## Bi1 Cl16 Nb2 Sb1 (#5)
optB86b-vdW results
remark: doubtful: it includes the strain energy of another functional's geometry
mixing energy relative to BiNbCl8 and SbNbCl8 in the P2 structure: 0.042 meV per atom